Simulation summary

crystal & space group & system & method & remark & result \\
\hline
Co$_2$PtNi$_2$ & - & (001) thin film, thickness ≈ 8 Å, indexed as {110} in the underlying tetragonal cell, Pd substituted for the outermost Co & OFR2 & - & work function 4.36 eV \\
InSn$_2$Br$_5$ & Fmmm & $\mathrm{Pb_{In}}$ center, 1 out of 4 & r2SCAN & doubtful: the moment doesn't fit the electron count, so bands are partly filled on this k-mesh & net spin moment of the cell 0.786 μB; largest spin moment on one atom 0.074 μB \\
Mn$_4$FeAl$_5$ & P4/mmm & neutral $\mathrm{Vac_{Al}}$ center (site 1 of 3), supercell of 40 atoms & PBEsol & doubtful & density of states within about 0.4 eV of the Fermi level 0.804 states/eV per atom; spin polarisation near the Fermi level -11.59 %; net spin moment of the cell 35.28 μB; largest spin moment on one atom 2.467 μB \\
Sc$_4$TiSb$_5$ & I4/mmm & - & r2SCAN+D3(BJ)-ATM+SOC & - & calculated band gap 0.00 eV \\
ScPt2Zn & P4/mmm & - & r2SCAN & - & density of states within about 0.2 eV of the Fermi level 0.249 states/eV per atom; mean Fermi velocity 8.365 10⁵ m/s \\
Y$_3$Sn$_7$ & Cmmm & - & PBEsol & - & volume 25.1 Å³ per atom \\
MnPd$_{14}$Ag & P4/mmm & neutral $\mathrm{Vac_{Pd}}$ center (site 2 of 5), supercell of 32 atoms & r2SCAN & - & mean outward shift of the defect site's first shell of neighbours -0.037 Å; largest shift of a host atom 0.047 Å \\
Zr$_2$CS MAX phase(11$\bar{2}$0) & - & t$_{film}$ = 5.1 Å & r2SCAN & - & work function 3.30 eV \\
CsGdTe$_4$(100) & P4/nbm & t$_{film}$ = 13.5 Å & HISS & - & calculated band gap 1.60 eV \\
Ca$_2$MgO$_3$ & P$\bar{3}$m1 & - & HSE06 & - & mean electron effective mass 0.65 electron masses \\
ZrTa$_2$NbN$_4$(110) & P4mm & t$_{film}$ = 4.4 Å & r2SCAN+D3(BJ)-ATM+SOC & doubtful: it includes the strain energy of another functional's geometry & surface energy 1.64 J/m² \\
Ta$_3$NbRh$_{12}$ & Im$\bar{3}$m & - & r2SCAN & - & volume 14.5 Å³ per atom \\
BaSbO$_2$Cl(100) & Cmcm & t$_{film}$ = 11.6 Å & HSE06 & - & calculated smallest direct gap 2.829 eV \\
CuB2SnO6 & P-1 & S_O center (site 1 of 3), substitution level 1/18 & r2SCAN+rVV10 & - & net spin moment of the cell 3 μB; largest spin moment on one atom 0.728 μB \\
Sc$_6$PdSi$_2$ & P$\bar{6}$2m & - & r2SCAN & - & volume 20.5 Å³ per atom \\
Cs$_3$ReO$_4$ & Imm2 & $\mathrm{Ru_{Re}}$ center, 1 out of 4 & r2SCAN & - & net spin moment of the cell 1 μB; largest spin moment on one atom 0.532 μB \\
LaLuO$_3$(11$\bar{2}$0) & P3m1 & t$_{film}$ = 7.5 Å & SCAN & - & ionization potential 4.33 eV \\
NbBr$_2$I$_2$ & Immm & $\mathrm{Se_{I}}$ center (site 1 of 2), 1 out of 16 & rVV10 & - & net spin moment of the cell 1 μB; largest spin moment on one atom 0.331 μB \\
Hf3NbCN2 & Imm2 & neutral Nb vacancy, 35-atom cell, from the pure elements & PBEsol & - & formation energy 3.99 eV \\
SiN$_2$ & Pa$\bar{3}$ & $\mathrm{As_{Si}}$ center, 1 out of 8 & HSE06 & - & calculated widest gap near the Fermi level 2.360 eV; calculated gap between filled and empty levels 0.416 eV; net spin moment of the cell 1 μB; largest spin moment on one atom 0.220 μB \\
Hf$_4$GeC$_2$P & P$\bar{6}$m2 & - & PET-OMat-S (machine-learned potential) & - & lowest optical phonon at the zone centre (negative if imaginary) 71.72 cm⁻¹ \\
Zr$_3$CuAl$_3$Ge$_2$ & P$\bar{6}$2m & neutral $\mathrm{Al_{Ge}}$ center, supercell of 27 atoms & LDA & - & density of states within about 0.4 eV of the Fermi level 0.411 states/eV per atom \\
CaMgLa$_2$ & P4mm & neutral $\mathrm{O_{i}}$ center, relative to the pure elements, supercell of 32 atoms & MACE-MPA-0 (machine-learned potential) & - & formation energy -5.41 eV \\
CrRh$_6$Sn & P4/mmm & - & r2SCAN & - & density of states within about 0.4 eV of the Fermi level 0.866 states/eV per atom; spin polarisation near the Fermi level 20.50 %; largest spin moment on one atom 2.337 μB \\
CuAl2-type Ta$_2$Ni & - & vanadium replacing Ni, 1 out of 8 & PBEsol & - & density of states within about 0.4 eV of the Fermi level 0.934 states/eV per atom \\
Sn$_3$GeSi$_2$(010) & Cm & hydrogen-terminated film, 8.5 Å thick & HISS & doubtful: this k-mesh is coarse for a metal & electron affinity 3.21 eV \\
Cs$_2$MoO$_2$S$_2$(001) & C2/c & t$_{film}$ = 13.1 Å & HSE06 & - & calculated smallest direct gap 3.473 eV \\
TiTa$_2$NbC$_4$ & P4/mmm & neutral $\mathrm{Ta_{Nb}}$ center, relative to the pure elements, supercell of 32 atoms & TPSS & doubtful: it includes the strain energy of another functional's geometry & formation energy -0.28 eV \\
Pd2Ni3GeSi3 & Amm2 & - & PET-OMat-S (machine-learned potential) & - & bulk modulus 154 GPa \\
Pb$_2$ZrTiO$_6$ & Cm & neutral $\mathrm{Vac_{Pb}}$ center (5-fold site), supercell of 40 atoms & GW (G0W0@r2SCAN) & - & calculated widest gap near the Fermi level 2.700 eV; calculated gap between filled and empty levels 1.863 eV \\
YCuP(11$\bar{2}$0) & P$\bar{6}$m2 & t$_{film}$ = 9.7 Å & PBEsol & - & calculated band gap 0.00 eV \\
ZrBrCl & P2$_1$/m & - & r2SCAN+D3(BJ)-ATM & doubtful & mean electron effective mass 0.67 electron masses \\